When the (100) surface of ScNb2Si2 (P4/mbm) (17.1 Å film) is calculated with r²SCAN+D3(BJ)-ATM, the work function is 3.9 eV.

When the (010) surface of TiMo3 (Cmmm) (4.5 Å film) is calculated with DFT-LDA, the work function is 5.0 eV.

When the BaAu2InSn(110) surface (P4/nmm) (7.3 Å thick film) is calculated with HSE, the work function is 3.6 eV.

When the Sc3CP(110) surface (Cmcm) (13.3 Å thick film) is calculated with r²SCAN+D3(BJ), the work function is 3.4 eV.

We ran r²SCAN+D3(BJ)-ATM on the Ca5Pd4Ag(101) surface (P4/mmm) (13.7 Å thick film) and found that its work function is 3.4 eV.

When the Y2HfGa2(100) surface (P4/mbm) (7.3 Å thick film) is calculated with r²SCAN+SOC, the work function is 3.0 eV.

We ran GGA-PBEsol on the Sc6FeZn5(001) surface (Immm) (20.6 Å thick film) and found that its work function is 3.8 eV.

When the CaZr4Zn5(101) surface (P4/mmm) (9.9 Å thick film) is calculated with DFT-LDA, the work function is 3.9 eV.

When the Au6Cu7(10-11) surface (R-3m) (12.6 Å thick film) is calculated with GGA-PBEsol, the work function is 4.8 eV.

We ran r²SCAN+D3(BJ)-ATM on the YAu8Al2(110) surface (C2/m) (12.1 Å thick film) and found that its work function is 4.7 eV.

We ran r²SCAN on the (11-20) surface of RuIr3 (R-3m) (12.1 Å film) and found that its work function is 4.7 eV.

When a sheet of SbSe2 (R-3m) (4 ML) is calculated with rVV10 (remark: doubtful: the result may have an error that comes from the set-up or the analysis), the work function is 5.6 eV.

When the Nb2Ni(100) surface (I4/mcm) (12.3 Å thick film) is calculated with HSE, the work function is 3.6 eV.

When the Hf2ZnN(11-20) surface (R-3m) (8.0 Å thick film) is calculated with GGA-PBEsol, the work function is 3.3 eV.

When the (010) surface of BaMg5Au2 (Immm) (12.4 Å film) is calculated with DFT-LDA, the work function is 2.6 eV.

We ran BEEF-vdW on the Ta5W(010) surface (Cmmm) (6.9 Å thick film) and found that its work function is 5.0 eV.

When the Sc2Cu2Bi(101) surface (P4/mbm) (8.4 Å thick film) is calculated with GGA-PBEsol, the work function is 3.4 eV.

When the LaCuIrGe2(100) surface (I-4m2) (4.2 Å thick film) is calculated with BEEF-vdW, the work function is 4.0 eV.

When the (010) surface of Co2Pt2Cu (Imm2) (5.4 Å film) is calculated with HSE, the work function is 4.8 eV.

We ran optPBE-vdW on the Ti3WIr2(101) surface (P4/mmm) (8.8 Å thick film) and found that its work function is 4.4 eV.

We ran r²SCAN on the SrCa3Zn2(110) surface (P4mm) (7.9 Å thick film) and found that its work function is 2.9 eV.

We ran HSE on the Ti2CoNiSi2(010) surface (Pmc2_1) (20.7 Å thick film) and found that its work function is 3.6 eV.

When the (001) surface of Ti2W2C3 (C2/m) (15.4 Å film) is calculated with HSE, the work function is 4.0 eV.

We ran r²SCAN+D3(BJ)+SOC on the Y5Ag(110) surface (P4/mmm) (5.0 Å thick film) and found that its work function is 2.8 eV.

We ran vdW-DF3-opt2 on the Zn2In3(100) surface (P4/mbm) (14.4 Å thick film) and found that its work function is 4.2 eV.

We ran TM on the ZrAuZn2(110) surface (Fm-3m) (9.0 Å thick film) and found that its work function is 4.3 eV.

We ran WC on the AgIn4(100) surface (I4/m) (10.3 Å thick film) and found that its work function is 4.0 eV.

When the AgCu3(001) surface (Imma) (7.4 Å thick film) is calculated with GGA-PBEsol, the work function is 4.5 eV.

When the BaCu2Si(10-10) surface (P6_3/mmc) (7.2 Å thick film) is calculated with MGGAC, the work function is 2.6 eV.

When the SrCuRhSb2(100) surface (P4/nmm) (4.5 Å thick film) is calculated with GGA-PBEsol, the work function is 3.5 eV.

When the LaCo4B4(001) surface (P4_2/n) (3.8 Å thick film) is calculated with WC, the work function is 4.2 eV.

When the MgRuRhSi(110) surface (F-43m) (12.6 Å thick film) is calculated with AM05, the work function is 4.1 eV.